DFT results

Compound  Space group  Functional  Product of λ and the phonons' mean square energy in r2SCAN, with any correction for spin-orbit coupling [meV²]  Logarithmic mean energy of the phonons that couple in r2SCAN, with any correction for spin-orbit coupling [meV]
Hf2AsTe2  R-3m  Eliashberg theory (on r²SCAN's linear response, with PBEsol's spin-orbit correction)  77  11.4
NiAs-type AlP  P63/mmc  r²SCAN  253  26.0
ordered Ta0.5Nb2.5Sn  P4/mmm  Eliashberg theory (on r²SCAN's linear response, with PBEsol's spin-orbit correction)  150  16.5
IrGe4  P3121  Eliashberg theory (on r²SCAN's linear response, with PBEsol's spin-orbit correction)  152  15.3